Computed values

When W2Mo2Ge3Si5 [P4mm] is calculated with DFT-LDA, the average DOS within approximately ±0.4 eV of the Fermi level is 0.169 states/eV per atom.

We ran r2SCAN+SOC on Ga7 N1 Sb6 [I-4m2] and found that its average DOS within approximately ±0.4 eV of the Fermi level is 0.098 states/eV per atom.

We ran hybrid DFT (HSE06) on As6 In7 N1 [R3m] (using the In7NP6 cell parameters) and found that its average DOS within approximately ±0.4 eV of the Fermi level is 0.043 states/eV per atom.

We ran DFT (PBEsol) on Sn4Zn2SeTe5 [P3m1] and found that its average DOS within approximately ±0.4 eV of the Fermi level is 0.271 states/eV per atom.

We ran DFT (r2SCAN) on Ir8CoRu [P4/m] and found that its average DOS within approximately ±0.4 eV of the Fermi level is 0.994 states/eV per atom, its highest zone-center phonon frequency of the computed cell is 218.9 cm^-1 and its excess enthalpy over a mechanical mixture of I4/m Ir4Co and I4/m Ir4Ru is 36.78 meV per atom.

We ran MS-PBEl on Mo1 V2 [I41/amd] and found that its average DOS within approximately ±0.4 eV of the Fermi level is 0.795 states/eV per atom.

When N3 Nb2 Ta1 [P-62c] is calculated with DFT (PBEsol), the average DOS within approximately ±0.4 eV of the Fermi level is 0.162 states/eV per atom, the highest zone-center phonon frequency of the computed cell is 695.8 cm^-1 and the excess enthalpy over a mechanical mixture of P-62m TaN and P-62m NbN is -5.108 meV per atom.

We ran vdW-DF-cx on Hf1 Nb1 Se6 Ti1 [R3] and found that its average DOS within approximately ±0.4 eV of the Fermi level is 0.463 states/eV per atom.

When N2 Ti3 Zn1 [P63/mmc] is calculated with SG4, the average DOS within approximately ±0.4 eV of the Fermi level is 0.497 states/eV per atom.

We ran vdW-DF2 on Au1 Hf1 Pd2 [Fmmm] and found that its average DOS within approximately ±0.4 eV of the Fermi level is 0.362 states/eV per atom.

When S1 Se7 Ti4 [Cm] is calculated with rVV10, the average DOS within approximately ±0.4 eV of the Fermi level is 0.386 states/eV per atom.

We ran BLYP on SrCaIr4Ge4 [Cmmm] and found that its average DOS within approximately ±0.4 eV of the Fermi level is 0.321 states/eV per atom and its excess enthalpy over a mechanical mixture of I4/mmm SrIr2Ge2 and I4/mmm CaIr2Ge2 is 5.200 meV per atom.

When Co4 Mn1 Sc1 [F-43m] is calculated with DFT (r2SCAN), the average DOS within approximately ±0.4 eV of the Fermi level is 0.801 states/eV per atom, the spin polarization P close to the Fermi level is -63.94 %, the highest zone-center phonon frequency of the computed cell is 364.4 cm^-1 and the largest local magnetic moment (spin contribution) is 3.866 μB.

When C1 Cd1 Ti2 [Cm] is calculated with DFT (r2SCAN), the average DOS within approximately ±0.4 eV of the Fermi level is 0.626 states/eV per atom and the highest zone-center phonon frequency of the computed cell is 662.6 cm^-1.

We ran TM on Hf1 Pt2 S10 Ta2 [C2/m] (-0.75% isotropic strain within the (100) plane) and found that its average DOS within approximately ±0.4 eV of the Fermi level is 0.286 states/eV per atom.

We ran DFT (PBEsol) on In3 S2 Se2 [C2/m] and found that its average DOS within approximately ±0.4 eV of the Fermi level is 0.190 states/eV per atom.